r2SCAN+rVV10 gives the reaction O-H* + TiBr4 → O-TiBr3* + HBr at a full inhibitor layer of (dimethylamino)trimethylsilane (bound by SiMe3(NMe2) + H* → SiC3H9* + C2H7N; 2.8 per nm²), less one molecule per cell, on amorphous SiO2 with 4.1 OH/nm² (1.45 nm² cell) (remark: one patch of a glass that a learned potential made; the slab has a lower form) a reacting H-Br distance at the transition state of 1.59 Å, a reacting Ti-O distance at the transition state of 1.93 Å, a reacting O-H distance at the transition state of 1.35 Å and a reacting Ti-Br distance at the transition state of 2.94 Å.
transition-state theory on rev-vdW-DF2//r2SCAN+rVV10 gives the reaction [C2H5O]* + Mo(cht)(CO)3 → [C2H5O]Mo(cht)(CO)2* + CO (Mo(cht)(CO)3 = tricarbonyl(cycloheptatriene)molybdenum) at a full inhibitor layer of ethanol (bound by EtOH → C2H5O* + ½ H2; 6.7 per nm²) on clean W(110) (1.48 nm² cell, gas at 10 Pa) (remark: not checked against measurements; from a constrained structure, not a true saddle; the final products' energy is unknown; with estimated vibrations) a log10 of the net rate per site in s⁻¹, ignoring competing reactions (150 °C) of -55.1, a log10 of the net rate per site in s⁻¹, ignoring competing reactions (250 °C) of -45.4 and a log10 of the net rate per site in s⁻¹, ignoring competing reactions (350 °C) of -38.9.
optB88-vdW//r2SCAN+rVV10 gives the reaction O-H* + Hf(NEtMe)4 → O-Hf(NEtMe)3* + HNEtMe (Hf(NEtMe)4 = tetrakis(ethylmethylamido)hafnium) on amorphous HfO2 with 6.7 OH/nm² (1.19 nm² cell) (remark: r2SCAN+rVV10 missed its lab check on barriers; one patch of a glass that a learned potential made) a transition-state energy (relative to the separated reactants) of -2.18 eV.
rev-vdW-DF2//r2SCAN+rVV10 gives the reaction C5H13O2Si* + H2O → C5H14O3Si + H* at a full inhibitor layer of trimethoxy(propyl)silane (bound by Si(nPr)(OMe)3 → SiC5H13O2* + CH3O*; 1.7 per nm²) on bare TiN(100) (1.78 nm² cell) (remark: r2SCAN+rVV10 missed its lab check on layers' densities and losses; other bonds change too) an activation barrier (from the adsorbed state) of 1.51 eV, a transition-state energy (relative to the separated reactants) of 0.96 eV and a reaction energy (from the separated reactants to the separated products) of 1.08 eV.
transition-state theory on optB88-vdW//r2SCAN+rVV10 gives the reaction [C4H7O2]* + Ru(EtCp)2 → EtCp* + [C4H7O2]Ru(EtCp)* (Ru(EtCp)2 = bis(ethylcyclopentadienyl)ruthenium) at a full inhibitor layer of butanoic acid (bound by nPrCOOH → C4H7O2* + ½ H2; 6.1 per nm²) on clean Cu(111) (1.48 nm² cell, gas at 10 Pa) (remark: not checked against measurements; a surface atom is drawn up, over an unknown barrier; from a constrained structure, not a true saddle; the final products' energy is unknown; with estimated vibrations) a log10 of the net rate per site in s⁻¹, ignoring competing reactions (150 °C) of -76.5, a log10 of the net rate per site in s⁻¹, ignoring competing reactions (250 °C) of -62.0 and a log10 of the net rate per site in s⁻¹, ignoring competing reactions (350 °C) of -52.1.
r2SCAN+rVV10 gives the reaction [C5H14NSi]* + Hf(OiPr)4 → OiPr* + [C5H14NSi]Hf(OiPr)3* (Hf(OiPr)4 = tetraisopropoxohafnium) at a full inhibitor layer of (dimethylamino)trimethylsilane (bound by SiMe3(NMe2) → SiC5H14N* + ½ H2; 1.9 per nm²) on bare Ru(0001) (1.57 nm² cell) (remark: not checked against measurements; an unconfirmed saddle) an activation barrier (from the adsorbed state) of 2.14 eV.